First-principles data

formula; space group; theory; remark; total magnetic moment per atom [μ_B/atom]; observed
Sr3Ca2V3O13; P21/m; r2SCAN+U; -; 0.0; -
Ca₇Zn₈PdO₁₆; Pmn2₁; r2SCANh; -; 0.0; -
Na2Sn3ON2; Cm; r2SCAN+rVV10; -; 0.0; -
CuSc₇S₆; R-3; DFT (r2SCAN); -; 0.0; -
Y2MgNiO6; P21/c; DFT (r2SCAN); -; 0.0; -
Hf₃Zn₃N; Fd-3m; r2SCAN+rVV10; -; 0.0; -
mercury(II) molybdate; P2/c; r2SCAN+U; -; 0.0; -
Y2Zr4C3N3; P3m1; DFT (r2SCAN); -; 0.0; -
BaNd₅Te₈; I-4; r2SCAN+rVV10; 4f moments left out; 0.0; -
YAlSe₂; R-3m; r2SCAN+rVV10; -; 0.0; -
PrRu₂Si₂; I4/mmm; DFT (r2SCAN); 4f moments left out; 0.0; saturation moment per atom = 0.538 μB (bulk magnetization)
PdGaF7; P21/c; r2SCAN+rVV10; -; 0.0; -